crystal, symmetry, system, functional, remark, result
ordered In0.25Al0.75As, "P-43m, cubic", "K atom occupying an Al lattice site (KAl), ordered phase of the alloy", HSE06, a further charge may be stable, most positive stable charge 1 e; lowest value of q among the stable charge states -2 e
hydroxylated (111) surface of bixbyite Y2O3 with a bridging OH density of 3.1 nm⁻², -, "band of the O-H stretch of OH bonded to three Y (one mode per cell) at the reacting site after the step O-H* + MoO2Cl2 → O-MoO2Cl* + HCl, 1.9 nm² per periodic cell", PBEsol, such values missed their lab check in r2SCAN+rVV10; the product may have lower forms, harmonic frequency 3712 cm⁻¹
amorphous indium-gallium oxide (3:1 In:Ga), -, "In atom (bonded to 5 O at 2.09 to 2.22 Å) (the lower in coupling of 2 such), quenched, defect-free, sample ID 6", r²SCAN, "such values missed their lab check, which had only other elements; a learned potential made the glass", ¹¹⁵In NQCC (C_Q) 152 MHz; electric-field-gradient (EFG) asymmetry η 0.33
beta-Si3N4, -, "interstitial Ir (Ir_{i}), charge -2, spin 1/2, about C3h symmetry, nucleus: Si with 4 N at 1.78 to 1.86 Å and 1 Ir at 2.45 Å, 2.45 Å from the atom with the most spin, mean of 3 alike", r2SCAN on HSE06 geometries, this charge is never the stable one; the isotropic part lacks core polarization, A_iso(²⁹Si) -6.39 MHz; silicon-29 dipolar hyperfine coupling constant (A∥ − A_iso)/2 -4.49 MHz
Al(CH3)2Cl2* + RuCl(CO)3* → Ru(CH3)Cl(CO)3* + Al(CH3)Cl2* on RuAl(110) (Al/Ru termination), -, -, r2SCAN+rVV10//rev-vdW-DF2, "the same calculation in rev-vdW-DF2 missed its lab check; a bond is so stretched that an adsorbate may be little more than its pieces; the barrier may be far too high, as the path may not begin at the reactant's lowest pose; the path may not begin at the reactant's pose; the slab's lower magnetic state isn't used", reaction barrier referenced to the separately adsorbed reactants 2.60 eV
Ir_i in amorphous Zr2Al2O7, -, "charge state q = +2, electron chemical potential at midgap, average over the cells' most stable sites", DD-PBE0 on r2SCAN geometries, not checked against measurements; a learned potential made the glass, incorporation energy relative to an isolated Ir atom -3.51 eV
ordered AlSb0.5As0.5, "P-4m2, tetragonal", "Fe atom occupying an Al lattice site (FeAl), ordered phase of the alloy", HSE06, may be too deep; this method missed its lab check on levels, "zero-phonon line for electron capture in charge state 0 0.85 eV; lattice relaxation energy for electron capture by the 0 charge state 0.12 eV; mean energy of the phonons coupled to electron capture by a center of charge 0 38 meV; S (Huang–Rhys, lower bound) for e⁻ capture at q = 0 3.1; configuration-coordinate crossing-point barrier for electron capture by the 0 charge state 1.14 eV; peak photon energy emitted if electron capture by the 0 charge state is radiative 0.74 eV"
zinc-blende GaSb, "F-43m, cubic", "Ti atom occupying a Ga lattice site (TiGa), μ_tot(q = 0) = 1 μB, μ_tot(q = -1) = 2 μB", HISS, such values missed their lab check, "vertical emission energy for radiative capture of an electron by the defect in charge state 0 0.57 eV; E_abs for electron photoemission to the conduction band from q = -1 (vertical) 0.71 eV; photon energy of vertical emission on hole capture at charge -1, if radiative 0.37 eV; E_opt (vertical), hole photoionization to the valence band from charge 0 0.51 eV"
"In-Ga-Zn oxide (amorphous, 2:1:1 metal atomic ratio)", -, "O atom (bonded to 1 Ga and 3 Zn; 3.23 Å from the defect) at interstitial H (charge +1; as a hydroxyl; nearest metals Ga at 2.4 Å, Ga at 2.6 Å, Ga at 2.8 Å, In at 3.1 Å and Zn at 3.1 Å)", LAK on r2SCAN geometries, such values missed their lab check; a learned potential made the glass, C_Q(¹⁷O) 2.43 MHz
oxygen vacancy near the SiO2/Si(001) interface, -, "depth in Si = 0.3 Å, relative to interface 1", HSE06, one site in one model; shallow levels aren't counted, thermodynamically stable charge state across the entire band gap of Si 0.00 e
H-terminated Ge(110) (one H per surface Ge atom), -, "etch step (*Ge)(*GeH)GeCl2 + HCl(g) → (*GeH)GeCl3 + *GeH (HCl breaking the Ge-Ge back bond; once the site has reacted with 1 HCl), A_cell = 1.36 nm²", r2SCAN+rVV10, the group breaks off before the etchant binds, difference in outward supercell dipole between the transition state and the starting surface (TS minus surface) 0.15 e Å; net charge on the reacting Cl atom at the transition state from Hirshfeld population analysis -0.04 e; net charge on the reacting H atom at the transition state from Hirshfeld population analysis 0.06 e
CaSi2, "R-3m, rhombohedral", "randomly distributed Si_Ca substitutional defects, Ca-site fraction 18%, overall site fraction 6.1/100, no phonons, direction-averaged", r2SCAN + Kubo-Greenwood on PBEsol geometries, "the true value may be far higher, owing to localization; many defects may have changed form on relaxing; not fully relaxed", electrical resistivity in the T → 0 limit 311 μΩ·cm; residual electrical resistivity normalized by defect concentration 51 μΩ cm per % of sites